β-Si3N4(0001) covered with NH2 (6.0 nm⁻²) and NH (6.0 nm⁻²), band of the rock of NH2 bonded to Si (mixed with the Si-N stretch of NH bonded to Hf and Si; the lower in wavenumber of 2 such; one mode per cell) at the reacting site after the step N-H* + HfCp(NMe2)3 → N-Hf(C5H5)(NMe2)2* + HNMe2, simulation cell of 1.5 nm² by r²SCAN+rVV10 (remark: the product may have lower forms) → portion of the band attributable to the stated motion 51 %
α-cristobalite SiO2(101) at a hydroxyl coverage of 4.9 nm⁻² (one OH per silanol Si), reaction O-TiBr3* + H2O → O-TiBr2(OH)* + HBr (co-reactant's ligand exchange; following O-H* + TiBr4 → O-TiBr3* + HBr; the grafted Ti is bonded to one O of the surface), simulation cell of area 1.63 nm² by HSE06-D3(BJ)//r²SCAN+rVV10 → lowest unoccupied energy level of the product slab with respect to vacuum, without any gaseous by-product -3.55 eV
H-terminated Ge(001)-(2×1), neutral S atom on Ge's site, surface supercell of 1.28 nm² by HSE06-D3(BJ)//r²SCAN+rVV10 (remark: r2SCAN+rVV10 missed its lab check; includes a rearrangement of the surface) → E_seg(9→1), top layer, negative = favourable -1.38 eV, segregation energy from layer 9 to layer 3 (between dimer rows), negative if favorable -0.39 eV, segregation energy from the ninth to the third atomic layer (under a dimer row), negative if favourable -0.93 eV
FE Hf0.5Zr0.5O2(111) (Pca2_1) between (111)-oriented platinum plates with no voltage across them, 6 cation planes thick, ordered alloy, fcc Pt strained to fit the film, abrupt single-domain model, polarization counted from cubic fluorite, with 1/2 O removed for each outermost cation at its top interface, polarized away from the top interface by r²SCAN+rVV10 (remark: not checked against measurements) → out-of-plane polarization at the film center normalized to the bulk value 104 %
a-In–Ga–Zn–O with cation ratio In:Ga:Zn = 1:3:6, O atom (bonded to 1 Ga and 2 Zn; 3.36 Å from the defect) at an O vacancy (charge 0; the missing O was bonded to 4 Zn; nearest metals Zn at 1.6 Å, Zn at 1.8 Å, Zn at 1.9 Å, Zn at 2.6 Å and Ga at 3.5 Å) by r²SCAN (remark: not checked against measurements; a learned potential made the glass; with the core hole its sign may differ) → initial-state O 1s binding energy relative to the average for oxygen in the defect-free film -0.45 eV, defect-induced initial-state shift in the O 1s binding energy of the same atom 0.01 eV
theta-Al2O3 [C2/m, No. 12], aluminum-site gallium next to aluminum-site silicon, lowest-energy structure taken separately for each charge by HSE06 (remark: not checked against measurements) → minimum eigenvalue of the elastic dipole tensor P(q = -1), electron chemical potential at the VBM (positive for a defect that expands the host) -1.1 eV, intermediate principal value of the elastic dipole tensor (positive = expansive) for charge state -1, Fermi level at the VBM 10.9 eV, P1 in the -1 charge state for EF = Ev (elastic dipole principal values ordered P1 ≥ P2 ≥ P3, positive for dilatation of the crystal) 14.0 eV
lutetium-doped GaN, hexagonal BN-like polymorph with planarity enforced, 33.3% cation-site doping, 0% biaxial strain relative to the wurtzite phase's (0001) plane, one Ga32Lu16N48 SQS cell by r²SCAN+rVV10 → Ga effective coordination number 3.2, mean bond length at Ga sites 1.880 angstrom, Lu effective coordination number 4.2, mean bond length at Lu sites 2.146 angstrom, N effective coordination number 3.0, mean bond length at N sites 1.931 angstrom
transfer of one hydrogen atom from Rh(CH2CHCH2)(CO)2* to the surface, leaving Rh(CH2CHCH)(CO)2*, on RhAl(110) (Al/Rh-terminated, 4.0 preadsorbed C2H5/nm²), A = 1.01 nm² by harmonic transition-state theory on rev-vdW-DF2 (remark: this method missed its lab check on clean surfaces' barriers; the barrier may be too high, as the path starts above the reactants' lowest state; the layer rearranges into a higher form than its reference, and a lower one may exist; may be too fast, as any rise to the separated fragments isn't counted) → decadic logarithm of the reactive sticking coefficient at 300 °C in the absence of blocking by the layer 0.0
inward S diffusion at Mo(111), 1.9 S per nm², inward diffusion, most stable site on the surface to most stable site at 2.15–4.3 Å depth by BEEF-vdW on rescaled rev-vdW-DF2 geometries (remark: not checked against measurements; the saddle leads to a state with a displaced host atom) → effective barrier for the overall process, ZPE not included 6.56 eV
antipolar Pbca phase of ZrO2 with 1.56% of anion sites occupied by C and 1.56% of O sites left vacant for charge compensation, σ = 0, Zr32CO62 supercell by r²SCAN+rVV10 → unit-cell volume per cation site 33.86 Å3
Sn-doped rocksalt ZnO with Sn on 4.17% of cation sites and charge-compensating cation vacancies on 4.17%, 0 GPa, Zn44Sn2O48 quasirandom supercell, single configuration by HSE06 on r²SCAN+rVV10 geometries (remark: not checked against measurements) → valence band offset relative to the wurtzite phase (anion-aligned) -0.20 eV, ΔEc relative to wurtzite (anion-aligned) 0.32 eV
LiF (lithium fluoride) [Fm-3m, No. 225], under uniaxial tension along [100], all other stress components relaxed by r²SCAN (remark: past the first instability in r2SCAN) → ΔV/V0 at 10% tensile strain 5.6 %, ΔV/V0 at 12.5% tensile strain 7.2 %, ΔV/V0 at 15% tensile strain 8.8 %, ΔV/V0 at 17.5% tensile strain 10.6 %, ΔV/V0 at 20% tensile strain 12.4 %, ΔV/V0 at 22.5% tensile strain 14.2 %
a-In–Ga–Zn–O with cation ratio In:Ga:Zn = 2:1:3, Zn atom (bonded to 6 O; 2.87 Å from the defect) at interstitial H (charge +1; as a hydroxyl; nearest metals Ga at 2.5 Å, In at 2.5 Å, Ga at 2.8 Å, Zn at 2.9 Å and In at 2.9 Å) by r²SCAN (remark: such values missed their lab check; a learned potential made the glass) → zinc-67 quadrupolar coupling C_Q -12.6 MHz, quadrupole asymmetry parameter η 0.36
gas-phase reaction SiH2I2 + CH3CH(CH3)OH → SiH2IOCH(CH3)2 + HI by CCSD(T)//ωB97X-D3(BJ) (remark: the same calculation in ωB97M-V missed its lab check on activation energies; its basis overbinds saddles with such heavy atoms, so the barrier is probably too low) → activation enthalpy ΔH‡ at 298 K for the singlet pathway from isolated reactants 15.2 kJ/mol
amorphous In-Ga oxide (In:Ga = 1:1), O atom (bonded to 1 In and 2 Ga; 3.43 Å from the defect) at interstitial H (charge -1; as a hydroxyl; nearest metals Ga at 2.6 Å, In at 2.6 Å, In at 2.6 Å, Ga at 3.1 Å and In at 3.2 Å) by LAK on r²SCAN geometries (remark: such values missed their lab check; a learned potential made the glass; it may ionize in a larger cell; metals trap two of the electrons, and in HSE06 such forms are almost never as stable as charge +1; includes a lasting rearrangement of the glass) → ¹⁷O quadrupole coupling C_Q (eQV_zz/h) 5.18 MHz
Si(100)-(2×1), with one F on each dimer atom, surface F atom (bonded to Si, and to Ti of the adsorbate; 0.1 Å above the adsorbate-free surface's top heavy atom) beside intact adsorbed Ti(NMe2)4, coverage 0.85 per nm² by PBEsol ΔSCF on r²SCAN+rVV10 geometries (remark: its lab check passed, but had no case like this; partly dissociated, with a bond stretched by over 18%; at best metastable, as a reacted form is lower) → F 1s BE (vs. E_vac of the adsorbate-free surface, one-point calibration to experiment) 690.71 eV
molecular O2 at an interstitial site in a-In-Zn-O (In:Zn atomic ratio 1:3), mean over sites beside voids by r²SCAN (remark: a learned potential made the glass; not checked against measurements, and a related check on crystals missed) → effective electron–electron correlation energy U 0.39 eV
CaO (calcium oxide) [Fm-3m, No. 225], pure shear stress on the (110) plane in the [1-10] direction by r²SCAN (remark: past the first instability in r2SCAN) → interatomic distance of the most elongated Ca-O neighbor pair at 14% applied shear strain 2.611 angstrom, interatomic distance of the most elongated Ca-O neighbor pair at 17.5% applied shear strain 2.678 angstrom, interatomic distance of the most elongated Ca-O neighbor pair at 21% applied shear strain 2.747 angstrom, interatomic distance of the most elongated Ca-O neighbor pair at 24.5% applied shear strain 2.819 angstrom, interatomic distance of the most elongated Ca-O neighbor pair at 28% applied shear strain 2.893 angstrom, interatomic distance of the most elongated Ca-O neighbor pair at 31.5% applied shear strain 2.968 angstrom
the gas-phase protolysis MoOCl4 + HBr → MoOBrCl3 + HCl by r²SCAN-D4//ωB97X-D3(BJ) (remark: the same calculation in ωB97M-V missed its lab check on activation energies) → activation enthalpy ΔH‡ at 298 K for the singlet pathway from isolated reactants 25.7 kJ/mol
bare Si0.5Ge0.5(100), with buckled dimers (p(2×2)), one impact of a neutral 50 eV Ar atom, incident at 75° from the normal, on a line that passes 1.37 Å from Ge 1.4 Å below the top and 1.78 Å from Si 0.9 Å below the top, slab at 0 K, depths below the host's highest atom, negative above it by r²SCAN molecular dynamics (remark: one trajectory, not a mean) → nearest-neighbor distance dNN of the projectile at 201.9 fs 4.16 angstrom
vapor-phase ligand metathesis of ReF6 with SiH2Cl2 giving ReHF5 and SiHCl2F by PBE0-D3(BJ)//ωB97X-D3(BJ) (remark: not checked against measurements; strong spin-orbit coupling is left out) → ΔH_rxn at 298 K -53.0 kJ/mol
amorphous In-Ga-Zn oxide (In:Ga:Zn = 3:2:1), O atom (bonded to 2 In and 2 Ga; 3.83 Å from the defect) at an O vacancy (charge +2; the missing O was bonded to 1 In and 2 Ga; nearest metals In at 2.2 Å, Ga at 2.4 Å, Ga at 3.2 Å, In at 3.7 Å and Ga at 3.8 Å) by HSE06 on r²SCAN geometries (remark: such values missed their lab check; a learned potential made the glass) → ¹⁷O quadrupole coupling C_Q (eQV_zz/h) 3.31 MHz
monoclinic HfO2 [P2_1/c, No. 14], hafnium-site tin next to the lithium interstitial, total spin moment of 0 μB in the +1 charge state and 1 μB in the 0 charge state by HSE06 (remark: one charge is never the lowest (negative U); the host also self-traps holes; from an extrapolated curve; such barriers missed their lab check, and real ones can be far lower) → Eb (Marcus), hole capture, q = 0 2.02 eV
HfZrO4 [Pc], interstitial O, net spin 0 μB at charge +2 and 1 μB at charge +1, in a metastable form at charge +1 by HISS + one-dimensional multiphonon theory with HSE06 coupling (remark: a lower electronic state was found; one charge is never the lowest (negative U); the carrier changes its orbital on the way; the host also self-traps holes; such values missed their lab check badly, and real capture can be far faster) → hole trapping cross-section at 300 K, direct multiphonon mechanism, trap charge +1 before capture 1e-18 cm²
reaction Si2H6* → 2 SiH3* on Si-terminated tetragonal WSi2(112) precovered with 4.0 N(CH3)2 per nm², A = 1.24 nm² by RPBE//rev-vdW-DF2 (remark: DFT didn't follow the whole path; the reactant is unbound in this method, so this means little) → activation barrier relative to the adsorbed reactant 2.33 eV
reaction Cu(hfac)(cod)(g) + SiH4(g) → Cu(s) + SiH3OC(CF3)(CHC(CF3)(O))(g) + cod(g) + 1/2 H2(g), cod: 1,5-cyclooctadiene, hfac: hexafluoroacetylacetonate by r²SCAN+rVV10//rev-vdW-DF2 (remark: this method missed its lab check, putting depositions too far uphill) → reaction energy without zero-point or thermal corrections -0.21 eV, reaction free energy at 200 °C with each gas at 1 bar -0.70 eV, reaction free energy at 300 °C with each gas at 1 bar -0.81 eV, reaction free energy at 400 °C with each gas at 1 bar -0.91 eV
MgO(100) surface, no adsorbates or surface termination groups, reaction AlMe3 → AlMe2* + Me* (dissociative adsorption), surface supercell of 1.41 nm² by r²SCAN+rVV10 (remark: not checked against measurements) → adsorption energy of the reactant before it reacts (negative values mean binding) -2.03 eV, overall reaction energy, from the separated reactants to the product 0.07 eV
cubic Y2O3 [Ia-3, No. 206], interstitial titanium diffusion, path: the lowest for long-range travel, charge +4 by r²SCAN (remark: depends on the cell's size; a rival form or path lies close; not checked against measurements) → diffusion barrier at -1.5% volume change under isotropic (hydrostatic) strain 1.917 eV, diffusion barrier at +1.5% volume change under isotropic (hydrostatic) strain 1.955 eV, migration energy at -2% biaxial strain in the (001) plane for the most favorable orientation 1.636 eV, migration energy at +2% biaxial strain in the (001) plane for the most favorable orientation 1.549 eV, migration energy at -1% strain under uniaxial stress along [110], most favorable orientation 1.792 eV, migration energy at +1% strain under uniaxial stress along [110], most favorable orientation 1.778 eV
orthorhombic (Pca2_1) ZrO2(001) ferroelectric capacitor with W(110) electrodes at zero bias, 8 cation planes thick, bcc W strained to fit the film, abrupt single-domain model, polarization counted from cubic fluorite, polarized from bottom to top, with one O moved from the film's outermost layer into the electrode at the top interface, one per 80 Å², neutral cell, planes counted from the interface that the polarization points away from by r²SCAN+rVV10 (remark: not checked against measurements) → change in band position relative to the Fermi level in cation plane 7 on introducing the defect -0.23 eV, change in band position relative to the Fermi level in cation plane 8 on introducing the defect -0.09 eV
gaseous Si(OMe)3(acac)⁺, doublet, cation of: (acetylacetonato)trimethoxysilane by ωB97X-D3(BJ) → max. Hirshfeld spin population of one OCH3 group 0.94, Hirshfeld spin population on the acac ligand 0.00
Pt-Al compound PtAl2 [Fm-3m, No. 225], platinum-site cobalt, chemical-potential range limited by precipitation of the pure elements or by vacancies forming spontaneously, without other compounds as competing phases by RPBE on r²SCAN geometries (remark: not checked against measurements) → heat of solution of bulk cobalt at the Pt-rich limit 1.90 eV, heat of solution of bulk cobalt at the Al-rich limit -0.74 eV
reaction AlH2(Me-amd)* → AlH(Me-amd)* + H* on Al/Ru-terminated RuAl(110), Me-amd: N,N'-dimethylacetamidinate by rev-vdW-DF2 → dTS(Al-H), breaking bond 2.46 angstrom, TS imaginary mode frequency with a frozen slab (absolute value) 414 1/cm, net atomic Bader charges summed over the adsorbate in the transition state 0.66 e, ZPVE correction to the forward barrier height -0.05 eV